Q: What does harmonic transition-state theory on optB88-vdW//rev-vdW-DF2 give for the reaction H2O* → OH* + H* on Ir(111) precovered with 1.9 (Cp) per nm² (1.61 nm² cell) (remark: the same calculation in rev-vdW-DF2 missed its lab check on clean surfaces' barriers; the layer rearranges into a lower form than its reference; the layer has a lower arrangement that the search missed; counts from the reactant's rearranged layer; the top may be too high, as its layer is in a higher form than the reactant's)?
A: The lg(k_fwd/s⁻¹) at 200 °C is 5.4, the lg(k_fwd/s⁻¹) at 300 °C is 6.5 and the lg(k_fwd/s⁻¹) at 400 °C is 7.3.

Q: What does harmonic transition-state theory on rev-vdW-DF2 give for the reaction Ru(C2H5)Cp(CO)2* → Ru(C2H4)Cp(CO)2* + H* on Ru(10-11) (remark: this method missed its lab check on barriers; the barrier may be far too high, as the path may not begin at the reactant's lowest pose)?
A: The lg(k_fwd/s⁻¹) at 200 °C is 5.7, the lg(k_fwd/s⁻¹) at 300 °C is 6.9 and the lg(k_fwd/s⁻¹) at 400 °C is 7.8.

Q: What does harmonic transition-state theory on optB88-vdW//rev-vdW-DF2 give for the reaction NH2* → NH* + H* on Rh(100) (remark: the same calculation in rev-vdW-DF2 missed its lab check on barriers)?
A: The lg(k_fwd/s⁻¹) at 200 °C is 2.8, the lg(k_fwd/s⁻¹) at 300 °C is 4.6, the lg(k_fwd/s⁻¹) at 400 °C is 5.9 and the lg(k_rev/s⁻¹) at 300 °C, site-normalised, unit coverages is 2.2.

Task: estimate the harmonic transition-state theory on RPBE//rev-vdW-DF2 result for Ta(CH3)3Cl2* → Ta(CH3)3Cl* + Cl* on Si-terminated TaSi2(10-12) with 7.9 Cl nm⁻² preadsorbed (surface cell area 1.53 nm²) (remark: the surface itself rearranges; the layer rearranges into a lower form than its reference; the layer has a lower arrangement that the search missed; counts from the reactant's rearranged layer; the top may be too high, as its layer is in a higher form than the reactant's; may include a further rebuilding of the surface; no saddle was found on the path; may be too fast, as any rise to the separated fragments isn't counted; the reactant is unbound in this method, so this means little).
Answer: lg(k_fwd/s⁻¹) at 200 °C -4.7, lg(k_fwd/s⁻¹) at 300 °C -1.3 and lg(k_fwd/s⁻¹) at 400 °C 1.2

Task: estimate the harmonic transition-state theory on r2SCAN+rVV10//rev-vdW-DF2 result for the dissociation of adsorbed O3 into adsorbed O2 and O on Ni(111) (remark: the same calculation in rev-vdW-DF2 missed its lab check on barriers; a stray imaginary mode, so a lower structure may lie near; it probably has a faster way to split; no saddle, as the path falls straight to the products; further bonds break past the saddle).
Answer: lg(k_fwd/s⁻¹) at 200 °C 12.1, lg(k_fwd/s⁻¹) at 300 °C 12.2 and lg(k_fwd/s⁻¹) at 400 °C 12.2

Task: estimate the harmonic transition-state theory on rev-vdW-DF2 result for the surface reaction SiF2I_ads → SiF2_ads + I_ads on Ti5Si3(0001), Si/Ti termination (remark: this method missed its lab check on barriers; the program warned about an electronic state; the barrier may be far too high, as the top wasn't joined to the reactant; no saddle, as the path falls straight to the products).
Answer: lg(k_fwd/s⁻¹) at 200 °C 5.2, lg(k_fwd/s⁻¹) at 300 °C 6.4, lg(k_fwd/s⁻¹) at 400 °C 7.3 and lg(k_rev/s⁻¹) at 300 °C, site-normalised, unit coverages -5.0

Q: What does harmonic transition-state theory on optB88-vdW//rev-vdW-DF2 give for the reaction Ru(acac)3* → Ru(CH3C(O)CC(CH3)O)(acac)2* + H* on Al-terminated RuAl(100) precovered with 4.3 C2H5 per nm² (1.61 nm² cell, acac: acetylacetonate) (remark: the same calculation in rev-vdW-DF2 missed its lab check on clean surfaces' barriers; may be too fast, as any rise to the separated fragments isn't counted)?
A: The lg(k_fwd/s⁻¹) at 200 °C is -10.2, the lg(k_fwd/s⁻¹) at 300 °C is -6.0, the lg(k_fwd/s⁻¹) at 400 °C is -3.1 and the log10 of the reactive uptake coefficient at 300 °C, excluding site blocking by the layer is -18.9.

Task: estimate the harmonic transition-state theory on r2SCAN+rVV10//rev-vdW-DF2 result for the reaction SiH3N(CH3)2* → N(CH3)2* + SiH3* on Si-terminated MnP-type RhSi(011) (axes b < a < c) precovered with 7.6 Cl per nm² (surface cell area 1.58 nm²) (remark: the same calculation in rev-vdW-DF2 missed its lab check on clean surfaces' barriers; the layer rearranges into a higher form than its reference, and a lower one may exist; may be too fast, as any rise to the separated fragments isn't counted).
Answer: lg(k_fwd/s⁻¹) at 200 °C 7.8, lg(k_fwd/s⁻¹) at 300 °C 8.7 and lg(k_fwd/s⁻¹) at 400 °C 9.3

Q: What does harmonic transition-state theory on r2SCAN+rVV10//rev-vdW-DF2 give for the reaction CH2C(CH2)N* → CH2CN* + CH2* on Al-terminated NiAl(100) (remark: the same calculation in rev-vdW-DF2 missed its lab check on barriers)?
A: The lg(k_fwd/s⁻¹) at 200 °C is -12.7, the lg(k_fwd/s⁻¹) at 300 °C is -8.0, the lg(k_fwd/s⁻¹) at 400 °C is -4.7 and the lg(k_rev/s⁻¹) at 300 °C, site-normalised, unit coverages is -3.5.

Task: estimate the harmonic transition-state theory on rev-vdW-DF2 result for the reaction Al(CH3)(Cp)* → Al(CH3)* + (Cp)* on Al/Cu-terminated θ-CuAl2(101) (remark: this method missed its lab check on barriers).
Answer: lg(k_fwd/s⁻¹) at 200 °C 10.4, lg(k_fwd/s⁻¹) at 300 °C 10.7, lg(k_fwd/s⁻¹) at 400 °C 11.0 and lg(k_rev/s⁻¹) at 300 °C, site-normalised, unit coverages 10.0

Q: What does harmonic transition-state theory on r2SCAN+rVV10//rev-vdW-DF2 give for the reaction NiCl2* → NiCl* + Cl* on Ni/Si-terminated NiSi(111) precovered with 6.9 Cl per nm² (1.16 nm² cell) (remark: the same calculation in rev-vdW-DF2 missed its lab check on clean surfaces' barriers; the layer rearranges into a higher form than its reference, and a lower one may exist; the saddle has no imaginary mode on a rigid slab)?
A: The lg(k_fwd/s⁻¹) at 200 °C is 6.2, the lg(k_fwd/s⁻¹) at 300 °C is 7.3, the lg(k_fwd/s⁻¹) at 400 °C is 8.1 and the lg(k_rev/s⁻¹) at 300 °C, site-normalised, unit coverages is 2.7.

Q: What does harmonic transition-state theory on optB88-vdW//rev-vdW-DF2 give for the reaction Ti(N(CH3)2)2Cl2* → Ti(N(CH3)2)Cl2* + N(CH3)2* on Al-terminated Al3Ti(110) precovered with 5.0 C2H5 per nm² (surface cell area 1.4 nm²) (remark: the same calculation in rev-vdW-DF2 missed its lab check on clean surfaces' barriers; the barrier may be too high, as the path starts above the reactants' lowest state; the saddle has no imaginary mode on a rigid slab; the program warned about an electronic state; the layer rearranges into a higher form than its reference, and a lower one may exist; may be too fast, as any rise to the separated fragments isn't counted)?
A: The lg(k_fwd/s⁻¹) at 200 °C is -15.7, the lg(k_fwd/s⁻¹) at 300 °C is -11.2, the lg(k_fwd/s⁻¹) at 400 °C is -8.0 and the log10 of the reactive uptake coefficient at 300 °C, excluding site blocking by the layer is -23.1.

Task: estimate the harmonic transition-state theory on RPBE//rev-vdW-DF2 result for the reaction SiCl3OC(CH3)(CHC(CH3)(O))* → acac* + SiCl3* on Co/Si-terminated CoSi2(110) (acac: acetylacetonate) (remark: a lower, chelated state may have been missed; only an estimate, as no saddle converged; the reactant is unbound in this method, so this means little).
Answer: lg(k_fwd/s⁻¹) at 200 °C 4.6, lg(k_fwd/s⁻¹) at 300 °C 5.9 and lg(k_fwd/s⁻¹) at 400 °C 6.9

Q: What does harmonic transition-state theory on RPBE//rev-vdW-DF2 give for the reaction Ti(N(CH3)2)2Cl2* → Ti(N(CH3)2)Cl2* + N(CH3)2* on Si-terminated C54-TiSi2(111) precovered with 5.1 I per nm² (surface cell area 1.36 nm²) (remark: the surface itself rearranges; only an estimate, as no saddle converged; may be too fast, as any rise to the separated fragments isn't counted; the reactant is unbound in this method, so this means little)?
A: The lg(k_fwd/s⁻¹) at 200 °C is -6.1, the lg(k_fwd/s⁻¹) at 300 °C is -3.1 and the lg(k_fwd/s⁻¹) at 400 °C is -1.0.

Q: What does harmonic transition-state theory on rev-vdW-DF2 give for the reaction CH3OH* → CH3O* + H* on Hf/N-terminated HfN(100) (remark: this method missed its lab check on barriers)?
A: The lg(k_fwd/s⁻¹) at 200 °C is 10.4, the lg(k_fwd/s⁻¹) at 300 °C is 10.8, the lg(k_fwd/s⁻¹) at 400 °C is 11.1, the lg(k_rev/s⁻¹) at 300 °C, site-normalised, unit coverages is -3.4 and the log10 γ at 300 °C, γ = reaction probability per gas-surface collision is 0.0.

Task: estimate the harmonic transition-state theory on rev-vdW-DF2 result for CHCHCHCHCO* + O* → CCHCHCHCO* + OH* on Pt(111) (remark: this method missed its lab check on barriers).
Answer: log10 k_fwd (s⁻¹ per site, unit coverages) at 200 °C -1.3, log10 k_fwd (s⁻¹ per site, unit coverages) at 300 °C 1.3, log10 k_fwd (s⁻¹ per site, unit coverages) at 400 °C 3.1 and lg(k_rev/s⁻¹) at 300 °C, site-normalised, unit coverages 0.8

Q: What does harmonic transition-state theory on optB88-vdW//rev-vdW-DF2 give for the reaction Mo(CO)6* → Mo(CO)5* + CO* on Si-terminated tetragonal MoSi2(112) precovered with 19.4 Mo per nm² (surface cell area 1.65 nm²) (remark: the same calculation in rev-vdW-DF2 missed its lab check on clean surfaces' barriers; an adsorbed state may be short-lived; only an estimate, as no saddle converged; may be too fast, as any rise to the separated fragments isn't counted)?
A: The lg(k_fwd/s⁻¹) at 200 °C is 12.4, the lg(k_fwd/s⁻¹) at 300 °C is 12.4 and the lg(k_fwd/s⁻¹) at 400 °C is 12.4.

Q: What does harmonic transition-state theory on optB88-vdW//rev-vdW-DF2 give for CH3CHCH2* → CH2CHCH2* + H* on Si-terminated PtSi(011) (b < a < c) with 15.8 Si nm⁻² preadsorbed (surface cell area 1.58 nm²) (remark: the same calculation in rev-vdW-DF2 missed its lab check on clean surfaces' barriers; the surface itself rearranges; the barrier may be too high, as the path starts above the reactants' lowest state; the search may have missed a lower arrangement of the layer)?
A: The lg(k_fwd/s⁻¹) at 200 °C is -5.4, the lg(k_fwd/s⁻¹) at 300 °C is -2.1 and the lg(k_fwd/s⁻¹) at 400 °C is 0.3.

Task: estimate the harmonic transition-state theory on rev-vdW-DF2 result for the reaction MoHCp(CO)3* → MoH(CO)3* + (Cp)* on Mo(110) precovered with 9.1 CO per nm² (1.75 nm² cell) (remark: this method missed its lab check on clean surfaces' barriers; only an estimate, as no saddle converged; may be too fast, as any rise to the separated fragments isn't counted).
Answer: lg(k_fwd/s⁻¹) at 200 °C -38.4, lg(k_fwd/s⁻¹) at 300 °C -28.8, lg(k_fwd/s⁻¹) at 400 °C -22.1 and log10 of the reactive uptake coefficient at 300 °C, excluding site blocking by the layer -13.8

Q: What does harmonic transition-state theory on RPBE//rev-vdW-DF2 give for the elementary step cyclo[CH(SiH)CHCHCHCH]* → cyclo[CH(Si)CHCHCHCH]* + H* on Si-terminated HfSi (210), axes b < c < a?
A: The lg(k_fwd/s⁻¹) at 200 °C is 6.7, the lg(k_fwd/s⁻¹) at 300 °C is 7.9, the lg(k_fwd/s⁻¹) at 400 °C is 8.7 and the lg(k_rev/s⁻¹) at 300 °C, site-normalised, unit coverages is 11.1.

Task: estimate the harmonic transition-state theory on rev-vdW-DF2 result for the reaction ZrCp2Cl2* + AlH3* → ZrCp2Cl* + AlH3Cl* on Al-terminated D023-ZrAl3(110) (remark: this method missed its lab check on barriers).
Answer: log10 k_fwd (s⁻¹ per site, unit coverages) at 200 °C 5.9, log10 k_fwd (s⁻¹ per site, unit coverages) at 300 °C 6.9, log10 k_fwd (s⁻¹ per site, unit coverages) at 400 °C 7.6 and lg(k_rev/s⁻¹) at 300 °C, site-normalised, unit coverages 5.4

Q: What does harmonic transition-state theory on r2SCAN+rVV10//rev-vdW-DF2 give for the bond-breaking step CH2N(CH2)CH2* → CH2NCH2* + CH2* on η2-CuAl(001) (b < c < a) terminated in Al/Cu (remark: the same calculation in rev-vdW-DF2 missed its lab check on barriers; a much lower path may exist)?
A: The lg(k_fwd/s⁻¹) at 200 °C is -4.8, the lg(k_fwd/s⁻¹) at 300 °C is -1.6, the lg(k_fwd/s⁻¹) at 400 °C is 0.6 and the lg(k_rev/s⁻¹) at 300 °C, site-normalised, unit coverages is -6.0.

Q: What does harmonic transition-state theory on r2SCAN+rVV10//rev-vdW-DF2 give for the reaction Ti(C6H6)* → Ti* + C6H6* on N/Ti-terminated TiN(100) (remark: the same calculation in rev-vdW-DF2 missed its lab check on barriers)?
A: The lg(k_fwd/s⁻¹) at 200 °C is -7.3, the lg(k_fwd/s⁻¹) at 300 °C is -3.6, the lg(k_fwd/s⁻¹) at 400 °C is -0.9 and the lg(k_rev/s⁻¹) at 300 °C, site-normalised, unit coverages is 13.1.

Task: estimate the harmonic transition-state theory on optB88-vdW//rev-vdW-DF2 result for the SiIOCH3* → CH3O* + SiI* step on the Si-terminated ZrSi2(021) slab (bulk axes ordered c < a < b) (remark: the same calculation in rev-vdW-DF2 missed its lab check on barriers).
Answer: lg(k_fwd/s⁻¹) at 200 °C 5.9, lg(k_fwd/s⁻¹) at 300 °C 7.0, lg(k_fwd/s⁻¹) at 400 °C 7.7 and lg(k_rev/s⁻¹) at 300 °C, site-normalised, unit coverages 1.1

Q: What does harmonic transition-state theory on rev-vdW-DF2 give for the reaction Ta((CH3)3CN)(HN(CH3)2)(N(CH3)2)(NH2)* → Ta((CH3)3CN)(N(CH3)2)(NH2)* + HN(CH3)2* on N-terminated ε-TaN(10-11) (remark: this method missed its lab check on barriers)?
A: The lg(k_fwd/s⁻¹) at 200 °C is 8.1, the lg(k_fwd/s⁻¹) at 300 °C is 9.1, the lg(k_fwd/s⁻¹) at 400 °C is 9.9 and the lg(k_rev/s⁻¹) at 300 °C, site-normalised, unit coverages is -3.8.

Q: What does harmonic transition-state theory on r2SCAN+rVV10//rev-vdW-DF2 give for splitting of adsorbed cyclo[CH(SiCl2)CHCHCHCH] into adsorbed Cp and adsorbed SiCl2 on the Si-terminated (110) facet of Mo5Si3 (remark: the same calculation in rev-vdW-DF2 missed its lab check on barriers)?
A: The lg(k_fwd/s⁻¹) at 200 °C is 2.9, the lg(k_fwd/s⁻¹) at 300 °C is 4.8, the lg(k_fwd/s⁻¹) at 400 °C is 6.1 and the lg(k_rev/s⁻¹) at 300 °C, site-normalised, unit coverages is 6.9.

Q: What does harmonic transition-state theory on RPBE//rev-vdW-DF2 give for the reaction AlH(hfac)* → AlH* + hfac* on Cu(111) (hfac: hexafluoroacetylacetonate) (remark: a much lower path may exist)?
A: The lg(k_fwd/s⁻¹) at 200 °C is -23.1, the lg(k_fwd/s⁻¹) at 300 °C is -16.9, the lg(k_fwd/s⁻¹) at 400 °C is -12.4 and the lg(k_rev/s⁻¹) at 300 °C, site-normalised, unit coverages is 1.4.

Q: What does harmonic transition-state theory on optB88-vdW//rev-vdW-DF2 give for the reaction Ni(EtCp)2* → Ni(cyclo[C(CHCH3)CHCHCHCH])(EtCp)* + H* on Al-terminated Ni2Al3(10-11) (remark: the same calculation in rev-vdW-DF2 missed its lab check on barriers)?
A: The lg(k_fwd/s⁻¹) at 200 °C is 3.3, the lg(k_fwd/s⁻¹) at 300 °C is 5.1, the lg(k_fwd/s⁻¹) at 400 °C is 6.3, the lg(k_rev/s⁻¹) at 300 °C, site-normalised, unit coverages is -20.6 and the log10 γ at 300 °C, γ = reaction probability per gas-surface collision is 0.0.